cadmium ferrite (CdFe2O4), ion: Cu, by: interstitial, directions: 1 by a learned potential (on structures that it relaxed and DFT didn't) (remark: here with no correction for the supercell's size) => migration barrier for interstitial Cu along the easiest path, by a learned potential 0.289 eV
(110)-oriented Al5 Sb3 Te3 surface [Pmm2] by learned potential, on a structure that it relaxed and DFT didn't => adsorption energy of H by a learned potential, on a structure that it relaxed and DFT didn't 0.17 eV
Ba1 Cl5 Y1 [C2/c] by DFT-r2SCAN => bulk modulus 42 GPa
Ag1 C16 Nb8 Ti7 [P-1] by DFT-r2SCAN => bulk modulus 272 GPa
(100)-oriented Ge1 Mg2 N2 surface [P42/mbc] by DFT-r2SCAN => surface energy 1.17 J/m²
MgNi4As2 [P42/mnm], (211) surface, slab: large by DFT-r2SCAN => adsorption energy of H by r2SCAN -0.67 eV, adsorption energy of CH3 by r2SCAN 0.39 eV, adsorption energy of H less that of CH3 by r2SCAN -1.07 eV
Fe3 Pd4 [I4/mmm] by DFT-r2SCAN => mean surface energy of the equilibrium shape 1.73 J/m², share of the equilibrium shape on its main form of face 37 %, flatness of the equilibrium shape 1.22, elongation of the equilibrium shape 1, sphericity of the equilibrium shape 0.95, formation energy of a 5 nm particle 0.056 eV per atom
RhSiTe [Pbca] by DFT-r2SCAN => bulk modulus 127 GPa
Hg1 Rb4 Se3 [Cc] by a fit to the RPA's screening (on r2SCAN's bands) => inverse range of the screening 1.12 Å⁻¹
O6 Pb4 Ti1 [Cc], point defect Tl_Pb by the study of a defect (r2SCAN, along one configuration coordinate) => defect's Huang-Rhys factor 25.9, room-temperature width of the acceptor's emission band 0.586 eV
(131)-oriented In1 S6 Y3 surface [Cmc21] by r2SCAN+rVV10 => surface energy 0.80 J/m²
K4Zr5O12 [P-3m1] by DFT-HSE06 => computed least direct gap 4.61 eV, computed band gap with spin-orbit coupling 4.61 eV